{"compound": "zinc-blende AlAs", "system": "defect pair of a Be substitutional on Al and a Te substitutional on As (BeAl–TeAs), trigonal C_3v center, charge q = 0", "method": "PBEsol at r2SCAN's lattice", "mean bond length d_Be–As from the defect Be to its 3 nearest As atoms (64-atom host supercell, 1×1×1 k-mesh) [Å]": 2.260}